DFT results

crystal & space group & theory & result \\
\hline
zinc-blende Si$_{0.5}$Ge$_{0.5}$ & - & GFN1-xTB (tight binding) & G$_{VRH}$ 39.22 GPa; E$_{Hill}$ 100.5 GPa; single-crystal elastic constant C11 114.5 GPa; single-crystal elastic constant C12 57.31 GPa; single-crystal elastic constant C44 48.47 GPa; Hill-averaged Poisson ratio 0.281 \\
PdIn$_{2}$Cu$_{3}$Ag$_{3}$Co$_{3}$ & P3m1 & MACE-MPA-0 (machine-learned potential) & G$_{VRH}$ 28.11 GPa; E$_{Hill}$ 76.52 GPa; single-crystal elastic constant C11 134.4 GPa; single-crystal elastic constant C12 76.33 GPa; single-crystal elastic constant C13 63.44 GPa; single-crystal elastic constant C33 150.2 GPa \\
In5NAs4 & R3m & PET-MAD-S 1.6 (machine-learned potential) & G$_{VRH}$ 25.04 GPa; E$_{Hill}$ 66.26 GPa; single-crystal elastic constant C11 95.05 GPa; single-crystal elastic constant C12 46.95 GPa; single-crystal elastic constant C13 38.27 GPa; single-crystal elastic constant C33 126.7 GPa \\
Ga$_{3}$InAs$_{3}$Sb & Cm & GGA-PBEsol & G$_{VRH}$ 33.11 GPa; E$_{Hill}$ 83.79 GPa; Hill-averaged Poisson ratio 0.265; Vickers hardness predicted by an empirical model 4.999 GPa; v$_{L}$ (polycrystal) 4.358 km/s; transverse elastic wave velocity in the polycrystal 2.463 km/s \\